Calculated properties

Q: What does r2SCAN give for SrPd7Sb2P2 [C2/m]?
A: The theoretical band-gap energy is 0.00 eV.

Q: What does r2SCAN give for RaIr2O6 [P-31m]?
A: The theoretical band-gap energy is 0.13 eV.

Task: estimate the HSE06 result for CdS2O3·2H2O [P21/c].
Answer: theoretical band-gap energy 4.82 eV

Q: What does r2SCAN give for ScCoRh2Ga4 [R-3m]?
A: The theoretical band-gap energy is 0.00 eV.

Task: estimate the HSE06 result for ordered Cs0.5Rb0.5PbAs [P3m1].
Answer: theoretical band-gap energy 0.69 eV

Q: What does HSE06 give for Sn2Si2O7 [P-1]?
A: The theoretical band-gap energy is 4.02 eV.

Task: estimate the HSE06 result for Sm4N2S3 [C2/m] (remark: 4f levels left out).
Answer: theoretical band-gap energy 2.12 eV

Q: What does HSE06 give for FrBrCl [I4/mmm]?
A: The theoretical band-gap energy is 3.29 eV.

Task: estimate the r²SCAN+U result for KCuScF6 [C2].
Answer: theoretical band-gap energy 3.06 eV

Task: estimate the HSE06 result for C8H13ClN2O4Pd [P21/m].
Answer: theoretical band-gap energy 5.42 eV

Q: What does HSE06 give for Rb3LiMn2Br9 [P-3m1]?
A: The theoretical band-gap energy is 0.00 eV.

Task: estimate the HSE06 result for CaSbO2Br [P21/m].
Answer: theoretical band-gap energy 4.19 eV